At the GGA-PBEsol level, a (112̄0)-oriented rhombohedral Cd₂STe surface (R3m, #160) (4.4 Å thick film) shows an ionization potential (IP) of 5.65 eV.
At the r²SCAN level, monoclinic Sr₂P₂O₇ (C2/m, #12) shows an electron effective mass of 0.51 m₀.
According to HSE03, a (111)-oriented cubic Ti₃In surface (Pm3̄m, #221) (7.1 Å thick film) (remark: doubtful: it includes the strain energy of another functional's geometry) has a surface energy σ of 1.84 J m-2.
Experimentally, undoped AgCl (Fm-3m) has a band gap of 3.2 eV (298 K). At the DD-RSH-CAM level, S substituting for Cl (site 2 of 4) in AgCl (R3m) (1 in 16) shows a computed maximum bandgap in the neighbourhood of the Fermi energy of 2.163 eV, a computed energy of the lowest unoccupied state relative to the highest occupied state of 0.000 eV and a maximum site-projected spin moment of 0.384 Bohr magnetons.
According to TPSS, monoclinic Ga₂Ge₂O₇ (C2/c, #15) has an electron effective mass of 0.30 m₀.
At the MS-B86bl level, a neutral vacancy on the Ag sublattice (VAg) in tetragonal Au₄Ag₄Sn (I4/mmm, #139) (27-atom cell, μi = μi(pure element)) (remark: doubtful: it includes the strain energy of another functional's geometry) shows a defect formation energy of 0.73 eV.
According to SCAN+rVV10, the (11-20) surface of Ca3STe2 (P-3m1) (6.4 Å film) (remark: doubtful: it includes the strain energy of another functional's geometry) has a surface energy σ of 0.86 J m-2.
At the r²SCAN+SOC level, Pt2Ag3 (P42/m) (remark: doubtful: it includes the strain energy of another functional's geometry) shows a formation energy from the elements of 0.01 eV/atom.